According to DFT-PBEsol, SrGeH6 [R-3m, No. 166] has a C33 of 150.5 GPa, a C44 of 9.57 GPa, a ν (Hill average) of 0.280, a longitudinal wave velocity of the polycrystalline aggregate of 4.619 km s⁻¹, a shear sound speed (polycrystalline) of 2.553 km s⁻¹ and an elastic Debye temperature θD of 393.0 K. According to DFT-r2SCAN, NaBrF6 [R-3m] has an average volume per atom of 13.2 Å³/atom. At the DFT-r2SCAN level, LaGaN2 [P3121, No. 152] (ε = -3.6% along [0001], all other strain components zero) shows a harmonic mean of the directional hole effective masses of 1.360 m₀, a strain-induced change in total energy of 14.73 meV atom⁻¹ and a σ (uniaxial, tension positive) of -8.653 GPa. At the HSE06+D3(BJ) level, C20H20F6O4PS12 [P-1] (+1.5% uniaxial strain along [010], other dimensions held) shows a theoretical band-gap energy of 0.00 eV. According to PET-OMAD-S (machine-learned potential), Ca3PdCu [P21/m, No. 11] has a bulk elastic modulus of 38 GPa. According to SevenNet-l3i5 (machine-learned potential), Co7RuNi2 [P3m1, No. 156] has a C44 of 71.24 GPa, a ν (Hill average) of 0.328, a longitudinal wave velocity of the polycrystalline aggregate of 5.739 km s⁻¹, a shear sound speed (polycrystalline) of 2.907 km s⁻¹ and an elastic Debye temperature θD of 432.2 K. At the DFT-PBEsol level, KCr2F7 [Cmmm] (remark: not the ground state) shows a softest optical mode frequency at q = 0 (negative if unstable) of -246.1 cm-1. According to r²SCAN0, Sn2SSe3 [Cm, No. 8] (46% unlike-species pairs, Cm ordering) has a theoretical band-gap energy of 3.28 eV.